crystal  space group  functional  ΔE_coh (DMC − DFT) [eV per atom]
iodine monobromide (IBr)  Cmcm  diffusion Monte Carlo on cohesion (with LDA's fixed nodes, against r2SCAN+rVV10)  -0.21